First-principles data

Task: estimate the transition-state theory on r²SCAN+rVV10 result for the reaction O-Co(C5H5)* + N2H4 → O-Co(NHNH2)* + CpH (co-reactant's ligand exchange; following O-H* + CoCp2 → O-Co(C5H5)* + CpH; the grafted Co is bonded to one O and one OH of the surface) on silanol-terminated SiO2(101) in the α-cristobalite structure, αOH = 4.9 OH/nm² (single silanols only) (periodic surface cell, 1.63 nm²) (remark: this method missed its lab check on barriers; a lower path may exist; a spin crossing wasn't calculated; the products lie above the transition state; the reference surface isn't in its lowest form).
Answer: log10 of the rate coefficient in s⁻¹ for crossing the barrier out of the adsorbed state at 100 °C -6.0, log10 of the rate coefficient in s⁻¹ for crossing the barrier out of the adsorbed state at 200 °C -2.0, log10 of the rate coefficient in s⁻¹ for crossing the barrier out of the adsorbed state at 300 °C 0.6 and log10 of the rate coefficient in s⁻¹ for crossing the barrier out of the adsorbed state at 400 °C 2.4

Q: What does transition-state theory on rev-vdW-DF2//r²SCAN+rVV10 give for the etch step (*Ge)GeCl3 + *Si-Cl → *Ge-*Si + GeCl4(g), where the two that stay were already bonded before the step (GeCl4 leaving, with a neighbour's Cl; once the site has reacted with 2 HCl) on (2×1)-reconstructed Si0.5Ge0.5(100) surface with each dimer atom terminated by one chlorine atom (cleaving the 2.49 Å bond of the Ge initially bound to Cl (2.15, 2.15, 2.16 Å) and a second Ge (2.49 Å), 1.22 nm² slab cell) (remark: r2SCAN+rVV10 missed its lab check on barriers; includes the strain of a crowded layer; one random arrangement of the alloy; the products lie above the transition state)?
A: The decadic logarithm of the rate coefficient in s⁻¹ for passage over the barrier at 25 °C is -7.4, the decadic logarithm of the rate coefficient in s⁻¹ for passage over the barrier at 250 °C is 1.9 and the decadic logarithm of the rate coefficient in s⁻¹ for passage over the barrier at 600 °C is 6.8.

Q: What does transition-state theory on ωB97M-V//r²SCAN+rVV10 give for the reaction AsH2C(CH3)3(g) → AsHC(CH3)3* + H* (dissociative adsorption; AsHC(CH3)3 goes to the Al atom and H to the Sb atom) at two bonded surface atoms (bare Al and bare Sb) on bare AlSb(110) (periodic surface cell, 1.61 nm²) (remark: r2SCAN+rVV10 missed its lab check on barriers)?
A: The log10 of the rate coefficient in s⁻¹ for crossing the barrier out of the adsorbed state at 400 °C is 1.7, the log10 of the rate coefficient in s⁻¹ for crossing the barrier out of the adsorbed state at 550 °C is 3.8 and the log10 of the rate coefficient in s⁻¹ for crossing the barrier out of the adsorbed state at 700 °C is 5.2.

Q: What does transition-state theory on HSE06-D3(BJ)//r²SCAN+rVV10 with a CCSD(T) cluster correction give for the etch step (*Si)2(*SiBr)SiBr + H2O(g) + H2O(g) → (*Si)2(*SiBr)Si(OH) + HBr(g) + H2O(g) (H2O replacing Br, with a second H2O as the proton's relay) on (2×1)-reconstructed Si(100) surface with each dimer atom capped by a single Br (supercell cross-section 1.18 nm²) (remark: r2SCAN+rVV10 missed its lab check on barriers)?
A: The common logarithm of the rate coefficient in s⁻¹ for crossing the barrier from the adsorbed state at 25 °C is -4.5, the common logarithm of the rate coefficient in s⁻¹ for crossing the barrier from the adsorbed state at 250 °C is 0.7 and the common logarithm of the rate coefficient in s⁻¹ for crossing the barrier from the adsorbed state at 600 °C is 3.3.